Calculated properties

Calculations on the (010) surface of Ta3Pd (Cmmm) (11.0 Å film) with r²SCAN yield a work function of 4.5 eV.

Calculations on the (110) surface of LaTa2Fe3 (P4/mmm) (8.6 Å film) with AM05 (remark: doubtful) yield a work function of 3.0 eV.

With r²SCAN, we obtain for a (010)-oriented surface of titanium tungsten cobalt germanide Ti$_{2}$WCo$_{3}$Ge$_{3}$ (Amm2) (5.2 Å film) (remark: doubtful) a work function of 3.9 eV.

With r2SCAN+SOC, we obtain for a (001)-oriented surface of Sc$_{3}$Se$_{2}$S (Immm) (22.8 Å film) a work function of 3.1 eV.

Calculations on a (10-11)-oriented surface of Ti$_{2}$Ta intermetallic (P6/mmm) (9.1 Å film) with PBEsol (remark: doubtful: a label or description may not fit the structure that was computed) yield a work function of 4.5 eV.

With HSE06, we obtain for a (100)-oriented surface of MgZnGa intermetallic (C2/m) (11.3 Å film) a work function of 3.8 eV.

With PBEsol, we obtain for a (11-20) film of SrCu (about 8 Å thick) a work function of 2.9 eV.

With MS0, we obtain for a (001)-oriented slab of Sr$_{3}$Rh$_{4}$Zn$_{2}$ intermetallic (about 8 Å thick (on the ordered crystal's own axes), with Pt for the outermost Rh) a work function of 2.8 eV.

With BLYP, we obtain for a (110)-oriented surface of potassium ruthenium bromide K$_{2}$RuBr$_{6}$ (C2/m) (11.7 Å film) a work function of 5.4 eV.

With PBEsol, we obtain for a (110)-oriented surface of Y$_{5}$Cu$_{4}$Al intermetallic (P4/mmm) (9.7 Å film) a work function of 3.3 eV.

Calculations on the (110) surface of Ti2TaNbC4 (P4mm) (6.6 Å film) with r²SCAN yield a work function of 3.7 eV.

With rev-vdW-DF2, we obtain for a (0001)-oriented surface of Mg$_{2}$RuIn intermetallic (P6$_{3}$/mmc) (16.7 Å film) a work function of 3.5 eV.

With PBEsol, we obtain for a (010)-oriented surface of titanium vanadium oxide Ti$_{2}$VO$_{6}$ (Pnnm) (9.9 Å film) a work function of 5.1 eV.

Calculations on a (010)-oriented surface of Ca$_{2}$Zn$_{3}$Al intermetallic (Cm) (4.5 Å film) with r²SCAN yield a work function of 3.2 eV.

Calculations on a (11-20)-oriented surface of Sc$_{2}$SiSe (R-3m) (5.7 Å film) with vdW-DF2 yield a work function of 3.9 eV.

With r²SCAN, we obtain for a (110)-oriented surface of HfTa$_{2}$Mn$_{3}$ intermetallic (P4/mmm) (4.3 Å film) a work function of 4.5 eV.

Calculations on a (001)-oriented surface of V$_{6}$W$_{5}$Mo intermetallic (Immm) (19.3 Å film) with HSE06 yield a work function of 5.0 eV.

With r²SCAN, we obtain for Te substituting for Sb (site 2 of 2) in a sheet of InSbSe (1 in 12) (remark: doubtful) a work function of 3.7 eV.

With PBEsol, we obtain for the (100) surface of marcasite-type NiSe2 (Pnnm) (12.1 Å film) a work function of 5.1 eV.

With HSE06, we obtain for a (100)-oriented surface of TaNi$_{5}$ intermetallic (C2/m) (11.4 Å film) a work function of 4.5 eV.

Calculations on a (001)-oriented surface of CrB-type MnB (17.6 Å film) with HSE06 yield a work function of 4.4 eV.

Calculations on a (001)-oriented surface of Ca$_{6}$Mg$_{5}$Al intermetallic (Immm) (8.2 Å film) with MVS yield a work function of 3.3 eV.

With r2SCAN+SOC, we obtain for a (10-10)-oriented surface of LaRhGa intermetallic (P-62m) (18.4 Å film) a work function of 2.5 eV.

Calculations on the (110) surface of Ta5Cr (C2/m) (9.1 Å film) with LDA yield a work function of 3.5 eV.

Calculations on a (10-10) film of Ti2Ge (about 12 Å thick) with r²SCAN yield a work function of 4.1 eV.

Calculations on a (110)-oriented surface of Ir$_{4}$CuAl$_{5}$ intermetallic (P4/mmm) (8.4 Å film) with r²SCAN yield a work function of 5.0 eV.

Calculations on a (110)-oriented surface of HfZrBi intermetallic (I4mm) (7.9 Å film) with TM yield a work function of 3.8 eV.

With HSE06, we obtain for a (10-10)-oriented surface of HfPtAl intermetallic (P-62m) (6.1 Å film) a work function of 4.0 eV.

Calculations on a (001)-oriented surface of Nb$_{6}$Mo$_{5}$Rh intermetallic (Immm) (13.5 Å film) with HSE12 yield a work function of 4.6 eV.

With HSEsol, we obtain for a (110)-oriented surface of RuPt$_{5}$ intermetallic (P4/mmm) (7.7 Å film) a work function of 5.7 eV.

Calculations on a (100)-oriented surface of hafnium niobium carbide Hf$_{4}$NbC$_{5}$ (I4/m) (7.2 Å film) with r2SCAN+SOC yield a work function of 3.2 eV.

With MGGAC, we obtain for the (11-20) surface of Mg2B (P-3m1) (7.8 Å film) a work function of 3.9 eV.